Within GGA-PBEsol, the (100) surface of CaPt3P (I4mm) (4.0 Å film) is found to have a surface energy σ of 1.30 J/m². Within PET-OMAD-S (machine-learned potential), the tetragonal In2ZnPd2(100) surface (#127) (3.4 Å film) is found to have a surface energy σ of 1.28 J/m². The (100) surface of YNi2SiP (I4mm) (7.7 Å film) was studied in r²SCAN, where its surface energy σ equals 1.84 J/m². Within r²SCAN+rVV10, the hexagonal Sc2MgN(10-10) surface (#194) (8.3 Å film) is found to have a surface energy σ of 1.60 J/m². Within GGA-PBEsol, the rhombohedral Zn2PdMg4(0001) surface (#166) (21.6 Å film) is found to have a surface energy σ of 0.80 J/m². Within PET-OMAD-S (machine-learned potential), the trigonal Al2Ga2P3As(11-20) surface (#156) (9.7 Å film) is found to have a surface energy σ of 0.79 J/m². the trigonal NiRhRu4(11-20) surface (#156) (5.3 Å film) was studied in r²SCAN (remark: doubtful: the cells may be in different spin or electronic states, so their differences needn't come from the stated change), where its surface energy σ equals 3.12 J/m². the monoclinic In2Au3Pt(100) surface (#12) (12.7 Å film) was studied in GGA-PBEsol, where its surface energy σ equals 1.01 J/m². Within r²SCAN, the tetragonal ZnSr2Ba(110) surface (#99) (11.4 Å film) is found to have a surface energy σ of 0.43 J/m². Within BEEF-vdW, the cubic MoWNb2(110) surface (#225) (6.8 Å film) (remark: doubtful: it includes the strain energy of another functional's geometry) is found to have a surface energy σ of 2.86 J/m². the orthorhombic CoMoP(100) surface (#62) (5.7 Å film) was studied in LDA (remark: doubtful: it includes the strain energy of another functional's geometry), where its surface energy σ equals 3.43 J/m². The (100) surface of Ni6SbTe2 (I4mm) (5.6 Å film) was studied in BEEF-vdW (remark: doubtful: it includes the strain energy of another functional's geometry), where its surface energy σ equals 1.03 J/m².